- Cs2As4O7 [Pmma]: r2SCAN+rVV10 magnetic moment per atom 0.0 μB per atom
- TcRh2H2 [I4/mmm]: DFT (r2SCAN) magnetic moment per atom 0.0 μB per atom
- AcIrH3 [Pm-3m]: DFT (r2SCAN) magnetic moment per atom 0.0 μB per atom
- K3NaO [Pm-3m]: r2SCAN+rVV10 magnetic moment per atom 0.0 μB per atom
- BaYAgSe3 [Cmcm]: r2SCAN+rVV10 magnetic moment per atom 0.0 μB per atom
- beta-tellurium trioxide: hybrid DFT (HSE06) magnetic moment per atom 0.0 μB per atom
- KAuBr3 [C2/m]: r2SCAN+rVV10 magnetic moment per atom 0.0 μB per atom
- CsZnIn2Sb3 [P42/mmc]: r2SCAN+rVV10 magnetic moment per atom 0.0 μB per atom